- Ni2Al5 (P63/mmc): LDA (remark: doubtful: it includes the strain energy of another functional's geometry) formation energy -0.44 eV per atom
- ZrTiSi4 (No. 38): PBEsol formation energy -0.70 eV per atom
- CsRbB2C14 (No. 44): PET-OMat-S (machine-learned potential) formation energy -0.17 eV per atom
- CoNiGeSi (No. 31): PBEsol formation energy -0.45 eV per atom
- niobium pentoxide (No. 8): SevenNet-0+D3(BJ) (machine-learned potential) formation energy -2.49 eV per atom [experiment: Nb2O5 (phase not stated): formation enthalpy -463.2 kcal/mol (298 K)]
- Li8Ge2SO7 (Pm): SevenNet-0+D3(BJ) (machine-learned potential) formation energy -1.94 eV per atom
- RuCoGaAl (No. 99): SevenNet-0 (machine-learned potential) formation energy -0.51 eV per atom
- Mg3CdO4 (No. 215): PBEsol formation energy -2.25 eV per atom
- HfVS4 (No. 10): PBE+D3(BJ) formation energy -1.27 eV per atom
- gallium(II) sulfide (No. 166), nanosheet, thickness 1 layer: r2SCAN+rVV10 (remark: doubtful: it includes the strain energy of another functional's geometry) formation energy -0.76 eV per atom
- SnGeCSi5 (No. 8): r2SCAN+rVV10 (remark: doubtful: it includes the strain energy of another functional's geometry) formation energy 0.29 eV per atom
- NaLiH4N2 (Fdd2): PET-OMAD-S (machine-learned potential) formation energy -0.48 eV per atom